First-principles data

Cl-for-O substitution in amorphous Ga-Zn oxide with 1 Ga to every 2 Zn, mean over sites; HISS (remark: a learned potential made the glass; not checked against measurements); reaction energy ΔE for V_O (charge 0) + ½Cl<sub>2</sub> → filled site (charge +1) with E<sub>F</sub> at the conduction band minimum (negative if favourable) -1.59 eV; reaction energy ΔE for V_O (charge +2) + ½Cl<sub>2</sub> → filled site (charge +1) with E<sub>F</sub> at the conduction band minimum (negative if favourable) -3.15 eV
F on O's site in amorphous InGaZnO4 of low density (5.24 g/cm³), at an O site originally bonded to Zn at 1.99 Å, Zn at 2.00 Å, In at 2.05 Å, In at 2.16 Å; HSE06 (remark: a learned potential made the glass; not checked against measurements; one site in one model; includes a lasting rearrangement of the glass); reaction energy ΔE for V_O (charge 0) + ½F<sub>2</sub> → filled site (charge +1) with E<sub>F</sub> at the conduction band minimum (negative if favourable) -4.35 eV; reaction energy ΔE for V_O (charge +2) + ½F<sub>2</sub> → filled site (charge +1) with E<sub>F</sub> at the conduction band minimum (negative if favourable) -4.80 eV
N-for-O substitution in amorphous Ga-Zn oxide with 2 Ga to every 1 Zn, at an O site originally bonded to Ga at 1.82 Å, Ga at 1.95 Å, Zn at 1.98 Å; HSE06 (relaxed in HSE06) (remark: a learned potential made the glass; not checked against measurements, and a related check on crystals missed; one site in one model); reaction energy ΔE for V_O (charge 0) + ½N<sub>2</sub> → filled site (charge -1) with E<sub>F</sub> at the conduction band minimum (negative if favourable) -0.23 eV; reaction energy ΔE for V_O (charge +2) + ½N<sub>2</sub> → filled site (charge -1) with E<sub>F</sub> at the conduction band minimum (negative if favourable) -1.14 eV